Calculated properties

| formula | space group | case | theory | remark | result |
|---|---|---|---|---|---|
| Ga3BP4 | No. 160 | uniaxial strain ∥ [0001]: +2% | r2SCAN+D3(BJ)-ATM | doubtful | relative permittivity εr (electronic contribution, averaged over directions) 9.657; orientationally averaged refractive index in the long-wavelength limit 3.107 |
| SnPt3Se8 | No. 12 | - | r2SCAN+D3(BJ) | - | average volume per atom 22.5 Å³ per atom |
| PdRh2 | Immm | - | DFT (PBEsol) | without LO-TO splitting | top zone-centre optical mode 213 cm^-1 |
| Hf2W3VC6 | No. 156 | - | BLYP | - | average DOS within approximately ±0.4 eV of the Fermi level 0.414 states/eV per atom |
| ScPdGa | No. 187 | - | PET-OMat-S (machine-learned potential) | - | average volume per atom 17.7 Å³ per atom |
| CaSn2S3 | No. 164 | - | DFT (PBEsol) | - | frequency of the lowest Γ-point optical mode (negative values denote imaginary frequencies) 58.11 cm^-1 |
| Cd3HgS2Te2 | No. 156 | uniaxial strain ∥ [0001]: -1% | r2SCAN meta-GGA | - | average volume per atom 30.1 Å³ per atom |
| Sc3BrCl2I6 | Cm | - | HSE06+D3(BJ) | - | electron effective mass 2.71 m₀ |